DFT results

Cs3CuCoO4 (P-1)
functional: r2SCAN
largest atomic moment: 2.88 μB
magnetisation: 0.00 T
lead of parallel spins over the best other order: -22 meV per magnetic atom

BaLaMnFeO6 (F-43m)
functional: r2SCAN
largest atomic moment: 3.78 μB
magnetisation: 0.78 T
lead of parallel spins over the best other order: 7 meV per magnetic atom

manganese ferrite (MnFe2O4) (Imma)
functional: PBE+U
largest atomic moment: 4.12 μB
magnetisation: 0.73 T
lead of parallel spins over the best other order: -296 meV per magnetic atom
lab value: MnFe2O4 (spinel, Fd-3m): ordered moment = 4.6 μB (for Mn, 4.2 K, tetrahedral A-site average, about 81% Mn, rest Fe, neutron diffraction), saturation magnetisation = 0.503 T (298 K)

VFe3Ni4 (Cmmm)
functional: r2SCAN+rVV10
largest atomic moment: 2.96 μB
magnetisation: 1.26 T
size of the spin polarisation at Fermi level: 25 %
lead of parallel spins over the best other order: 40.4 meV per magnetic atom

CsFeO (I4/mmm)
functional: r2SCAN+U
largest atomic moment: 2.72 μB
magnetisation: 0.00 T
lead of parallel spins over the best other order: -68.6 meV per magnetic atom

GdN3Se (Pm-3m)
functional: r2SCAN
largest atomic moment: 6.95 μB
magnetisation: 1.41 T
size of the spin polarisation at Fermi level: 6 %
lead of parallel spins over the best other order: 4 meV per magnetic atom

LiTiRuGa (F-43m)
functional: r2SCAN
remark: the magnetic order is undecided
largest atomic moment: 0.44 μB
magnetisation: 0.12 T
size of the spin polarisation at Fermi level: 19 %
lead of parallel spins over the best other order: 2.4 meV per magnetic atom

Li12BaSr4 (P-6m2)
functional: r2SCAN
largest atomic moment: 0.12 μB
magnetisation: 0.02 T
size of the spin polarisation at Fermi level: 0.0 %
lead of parallel spins over the best other order: 11.2 meV per magnetic atom